DFT results

With DFT (r2SCAN), we obtain for BeTe (beryllium telluride) (space group P6₃mc, No. 186) a formation enthalpy of -0.46 eV atom⁻¹.
With DFT (r2SCAN), we obtain for AsMo₃ (space group Pm3̄n, No. 223) a formation enthalpy of -0.02 eV atom⁻¹.
Calculations on the (10-10) surface of AcI3 (space group P63/m) with r2SCAN+rVV10 yield an ionization potential (IP) of 6.66 eV.
Calculations on double perovskite Ba₂O₆ScTa with DFT (r2SCAN) yield a bulk modulus K of 163 GPa.